DFT results

GGA-PBEsol predicts that Fe grain boundary diffusion along the Σ9 (221)[11̄0] symmetric tilt boundary in fcc Cu (remark: the same calculation in r2SCAN missed its lab check) has a ΔE_seg (reference: most stable solute site in bulk Cu, negative = segregation favored) of -0.04 eV.